{"compound": "Ir4InSe8", "space_group": "F-43m", "method": "PET-MAD-S 1.6 (machine-learned potential)", "average volume per atom [Å^3/atom]": 23.4}
{"compound": "Fe3Al2B2", "space_group": "Cmmm", "method": "SevenNet-l3i5 (machine-learned potential)", "average volume per atom [Å^3/atom]": 9.7}
{"compound": "SrCaMg4Ag2", "space_group": "Pmm2", "method": "DFT-PBEsol", "average volume per atom [Å^3/atom]": 25.4}
{"compound": "PdSnTeSe3", "space_group": "P2_1", "method": "DFT-PBEsol", "average volume per atom [Å^3/atom]": 24.9}